Calculated properties

crystal  symmetry  system  functional  azimuthally averaged tensile surface stress [N/m]
RuAs  Pnma  (100) surface, ending in half a plane of Ru over As  r²SCAN  0.9